First-principles data

When Hf3SnO8 in No. 121 ((001) biaxial strain, ε = +1.2%) is calculated with r2SCAN+D3(BJ)-ATM (remark: without LO-TO splitting), the top optical phonon is 712 cm⁻¹.

We ran DFT (PBEsol) on Al3B2P3As2 in No. 160 ((0001) biaxial strain, ε = +1.5%) (remark: without LO-TO splitting) and found that its top optical phonon is 734 cm⁻¹.

We ran hybrid DFT (HSE06) on In2Al2NP3 in No. 25 (-1.5% strain applied along the [010] axis) (remark: without LO-TO splitting) and found that its top optical phonon is 656 cm⁻¹.

When γ-TiAl in No. 123 is calculated with EAM (force field) (remark: without LO-TO splitting), the top optical phonon is 411 cm⁻¹.

We ran DFT (PBEsol) on InGaAl3P5 in No. 44 ((001) biaxial strain, ε = -1%) (remark: without LO-TO splitting) and found that its top optical phonon is 468 cm⁻¹.

When Sn3GeSe4 in No. 6 (-2.25% strain applied along the [010] axis) is calculated with r2SCAN+rVV10 (remark: without LO-TO splitting), the top optical phonon is 213 cm⁻¹.

When CaOs2Al3 in No. 123 is calculated with hybrid DFT (HSE06) (remark: without LO-TO splitting), the top optical phonon is 422 cm⁻¹.

We ran DFT (PBEsol) on EuNiZnAl2 in No. 107 (remark: without LO-TO splitting) and found that its top optical phonon is 316 cm⁻¹.